Compound & System & Method & Remark & Shortest bond length Mo-Mo [Å] & Longest bond length Mo-Mo [Å] & Shortest bond length Mo-C (to the adsorbate) [Å] & Longest bond length Mo-C (to the adsorbate) [Å] \\
\hline
bare Mo(110) & surface Mo atom (bonded to 10 Mo, and to 2 C of the adsorbate; level with the adsorbate-free surface's top heavy atom; one of 2 alike) beside intact adsorbed Mo(C6H6)2, coverage 0.89 per nm² & r2SCAN+rVV10 & partly dissociated, with a bond stretched by over 18% & 2.63 & 3.15 & 2.09 & 2.29 \\